DFT results

Crystal  Symmetry  Case  Method  Remark  Result
In2GaAlO6  P-6m2, hexagonal  uniaxial strain ε = +3% along [0001]  HSE06@PBE  -  calculated minimum direct band gap 3.363 eV
Fe3Pd2  I4/mmm, tetragonal  -  EAM (force field)  -  bulk modulus K 173 GPa
PbGe2C  P3m1, trigonal  -2% (0001) biaxial strain  rev-vdW-DF2  doubtful  strain energy per atom 10.45 meV per atom
SnGeO4  Cmmm  +3% biaxial strain in the (001) plane, other dimensions held  PBE+D3(BJ)  -  strain energy per atom 22.79 meV per atom; mean in-plane stress σ_∥ (positive = tensile) 10.42 GPa